Simulation summary

- amorphous gallium-zinc oxide (5:1 Ga:Zn), Ga atom (bonded to 5 O; 4.00 Å from the defect) at interstitial H (charge +1; as a hydroxyl; nearest metals Ga at 2.4 Å, Ga at 2.4 Å, Ga at 2.8 Å, Ga at 3.0 Å and Ga at 3.1 Å): r²SCAN (remark: such values missed their lab check; a learned potential made the glass) ⁷¹Ga quadrupolar coupling constant C_Q 6.0 MHz, quadrupolar asymmetry parameter ηQ 0.29
- amorphous In-Ga oxide (In:Ga = 1:2), Ga atom (neighbours O at 1.80, 1.83 and 1.85 Å; H at 1.70 Å; nearest metal Ga at 3.03 Å; 1.7 Å from the defect) at an O vacancy holding one H (charge +1; as H on metal; the missing O was bonded to 1 In and 3 Ga; nearest metals Ga at 1.9 Å, Ga at 1.9 Å, Ga at 2.4 Å, In at 2.7 Å and Ga at 3.2 Å): r²SCAN (remark: such values missed their lab check; a learned potential made the glass) ⁷¹Ga quadrupolar coupling constant C_Q 16.9 MHz, quadrupolar asymmetry parameter ηQ 0.10
- amorphous gallium-zinc oxide (1:1 Ga:Zn), Ga atom (bonded to 4 O at 1.82 to 1.88 Å) (the highest in coupling of 3 such), defect-free, quenched sample 4: r²SCAN (remark: such values missed their lab check; a learned potential made the glass) ⁷¹Ga quadrupolar coupling constant C_Q 13.5 MHz, quadrupolar asymmetry parameter ηQ 0.87
- a-In–Ga–Zn–O with cation ratio In:Ga:Zn = 3:2:1, Ga atom (bonded to 4 O at 1.80 to 1.90 Å), defect-free, quenched sample 7: HSE06 on r2SCAN geometries (remark: such values missed their lab check; a learned potential made the glass) ⁷¹Ga quadrupolar coupling constant C_Q 19.3 MHz
- a-In–Ga–Zn–O with cation ratio In:Ga:Zn = 2:3:1, Ga atom (bonded to 4 O at 1.82 to 1.88 Å) (the higher in coupling of 2 such), defect-free, quenched sample 8: HSE06 on r2SCAN geometries (remark: such values missed their lab check; a learned potential made the glass) ⁷¹Ga quadrupolar coupling constant C_Q 15.3 MHz
- amorphous In-Ga oxide (In:Ga = 1:1), Ga atom (bonded to 4 O at 1.83 to 1.88 Å) (the highest in coupling of 3 such), defect-free, quenched sample 8: r²SCAN (remark: such values missed their lab check; a learned potential made the glass) ⁷¹Ga quadrupolar coupling constant C_Q 30.9 MHz, quadrupolar asymmetry parameter ηQ 0.06
- a-In–Ga–Zn–O with cation ratio In:Ga:Zn = 1:2:1, Ga atom (bonded to 5 O; 3.43 Å from the defect) at interstitial H (charge -1; as H on metal; nearest metals Ga at 1.5 Å, Ga at 2.6 Å, Ga at 2.8 Å, Ga at 3.4 Å and Zn at 3.4 Å): LAK on r2SCAN geometries (remark: such values missed their lab check; a learned potential made the glass; usually not the lowest form at this charge; includes a lasting rearrangement of the glass) ⁷¹Ga quadrupolar coupling constant C_Q 9.6 MHz
- amorphous Ga2O3, Ga atom (bonded to 5 O; 4.00 Å from the defect) at an O vacancy holding one H (charge -1; as H on metal; the missing O was bonded to 3 Ga; nearest metals Ga at 1.6 Å, Ga at 1.9 Å, Ga at 2.1 Å, Ga at 3.2 Å and Ga at 3.4 Å): r²SCAN (remark: such values missed their lab check; a learned potential made the glass; metals trap two of the electrons) ⁷¹Ga quadrupolar coupling constant C_Q -10.9 MHz, quadrupolar asymmetry parameter ηQ 0.89
- amorphous gallium-zinc oxide (2:1 Ga:Zn), Ga atom (bonded to 4 O; 3.41 Å from the defect) at an O vacancy (charge +2; the missing O was bonded to 2 Ga and 1 Zn; nearest metals Ga at 1.8 Å, Zn at 2.3 Å, Ga at 2.4 Å, Ga at 3.1 Å and Ga at 3.1 Å): HSE06 on r2SCAN geometries (remark: such values missed their lab check; a learned potential made the glass) ⁷¹Ga quadrupolar coupling constant C_Q -22.0 MHz
- a-In–Ga–Zn–O with cation ratio In:Ga:Zn = 1:3:6, Ga atom (bonded to 4 O; 3.32 Å from the defect) at an O vacancy holding one H (charge +1; as H on metal; the missing O was bonded to 4 Zn; nearest metals Zn at 2.0 Å, Zn at 2.0 Å, Zn at 2.9 Å, Zn at 2.9 Å and Zn at 3.3 Å): LAK on r2SCAN geometries (remark: such values missed their lab check; a learned potential made the glass) ⁷¹Ga quadrupolar coupling constant C_Q 17.7 MHz
- a-In–Ga–Zn–O with cation ratio In:Ga:Zn = 2:1:2, Ga atom (bonded to 4 O; 3.58 Å from the defect) at an O vacancy holding one H (charge +1; as H on metal; the missing O was bonded to 2 In and 1 Zn; nearest metals In at 2.0 Å, Zn at 2.1 Å, In at 2.1 Å, Zn at 2.9 Å and Ga at 3.6 Å): r²SCAN (remark: such values missed their lab check; a learned potential made the glass) ⁷¹Ga quadrupolar coupling constant C_Q 21.4 MHz, quadrupolar asymmetry parameter ηQ 0.52
- amorphous In-Ga-Zn oxide (In:Ga:Zn = 1:1:4), Ga atom (bonded to 4 O; 3.67 Å from the defect) at an O vacancy holding two H (charge 0; as two H on metals; the missing O was bonded to 2 In and 2 Zn; nearest metals In at 2.0 Å, Zn at 2.1 Å, Zn at 2.2 Å, In at 2.9 Å and Ga at 3.1 Å): HSE06 on r2SCAN geometries (remark: such values missed their lab check; a learned potential made the glass) ⁷¹Ga quadrupolar coupling constant C_Q -26.6 MHz
- amorphous indium-gallium oxide (1:5 In:Ga), Ga atom (bonded to 4 O; 3.50 Å from the defect) at an O vacancy holding one H (charge -1; as H on metal; the missing O was bonded to 1 In and 2 Ga; nearest metals Ga at 1.3 Å, Ga at 2.0 Å, In at 2.2 Å, Ga at 3.5 Å and Ga at 3.6 Å): LAK on r2SCAN geometries (remark: such values missed their lab check; a learned potential made the glass; metals trap two of the electrons, and in HSE06 such forms are almost never as stable as charge +1) ⁷¹Ga quadrupolar coupling constant C_Q 26.9 MHz
- amorphous In-Ga-Zn oxide (In:Ga:Zn = 1:4:1), Ga atom (neighbours O at 1.83, 1.83, 1.86 and 1.92 Å; nearest metal Ga at 2.74 Å; 2.32 Å from the defect) at an O vacancy (charge +2; the missing O was bonded to 2 Ga and 1 Zn; nearest metals Ga at 2.3 Å, Zn at 2.4 Å, Ga at 2.6 Å, Ga at 3.5 Å and Ga at 3.6 Å): LAK on r2SCAN geometries (remark: such values missed their lab check; a learned potential made the glass) ⁷¹Ga quadrupolar coupling constant C_Q 31.3 MHz, quadrupolar asymmetry parameter ηQ 0.67
- a-In–Ga–Zn–O with cation ratio In:Ga:Zn = 3:1:1, Ga atom (bonded to 4 O; 3.47 Å from the defect) at an O vacancy with one H 2.2 Å away (charge -1; as H on metal; the missing O was bonded to 4 In; the metals nearest to the vacant site are In at 1.8 Å, In at 2.0 Å, In at 2.4 Å, In at 2.6 Å and In at 3.7 Å): r²SCAN (remark: such values missed their lab check; a learned potential made the glass; it may ionize in a larger cell; metals trap two of the electrons, and in HSE06 such forms are almost never as stable as charge +1) ⁷¹Ga quadrupolar coupling constant C_Q 12.3 MHz, quadrupolar asymmetry parameter ηQ 0.82
- amorphous gallium-zinc oxide (1:5 Ga:Zn), Ga atom (bonded to 4 O; 2.95 Å from the defect) at an O vacancy holding one H (charge +1; as H on metal; the missing O was bonded to 4 Zn; nearest metals Zn at 1.9 Å, Zn at 2.0 Å, Zn at 2.0 Å, Zn at 2.4 Å and Zn at 3.1 Å): LAK on r2SCAN geometries (remark: such values missed their lab check; a learned potential made the glass) ⁷¹Ga quadrupolar coupling constant C_Q 12.3 MHz
- amorphous indium-gallium oxide (2:1 In:Ga), Ga atom (bonded to 5 O at 1.86 to 2.35 Å), defect-free, quenched sample 7: HSE06 on r2SCAN geometries (remark: such values missed their lab check; a learned potential made the glass) ⁷¹Ga quadrupolar coupling constant C_Q 20.2 MHz
- a-In–Ga–Zn–O with cation ratio In:Ga:Zn = 1:3:2, Ga atom (bonded to 4 O; to 5 O without the defect; 3.25 Å from the defect) at an O vacancy holding one H (charge +1; as H on metal; the missing O was bonded to 2 In, 1 Ga and 1 Zn; nearest metals In at 2.0 Å, Zn at 2.1 Å, In at 2.4 Å, Ga at 3.0 Å and Ga at 3.3 Å): r²SCAN (remark: such values missed their lab check; a learned potential made the glass) ⁷¹Ga quadrupolar coupling constant C_Q 11.7 MHz, quadrupolar asymmetry parameter ηQ 0.42
- a-In–Ga–Zn–O with cation ratio In:Ga:Zn = 4:1:1, Ga atom (bonded to 4 O; 3.21 Å from the defect) at an O vacancy (charge 0; the missing O was bonded to 2 In, 1 Ga and 1 Zn; nearest metals Zn at 1.7 Å, Ga at 2.0 Å, In at 2.4 Å, In at 2.6 Å and Ga at 3.2 Å): LAK on r2SCAN geometries (remark: such values missed their lab check; a learned potential made the glass) ⁷¹Ga quadrupolar coupling constant C_Q 15.5 MHz
- amorphous In-Ga oxide (In:Ga = 3:1), Ga atom (bonded to 4 O; 3.39 Å from the defect) at an O vacancy with one H 3.7 Å away (charge -1; as H on metal; the missing O was bonded to 2 In and 1 Ga; the metals nearest to the vacant site are In at 2.0 Å, In at 2.0 Å, In at 3.4 Å, In at 3.4 Å and In at 3.5 Å): LAK on r2SCAN geometries (remark: such values missed their lab check; a learned potential made the glass; metals trap two of the electrons, and in HSE06 such forms are almost never as stable as charge +1; the sign means little, as η is near 1) ⁷¹Ga quadrupolar coupling constant C_Q -9.6 MHz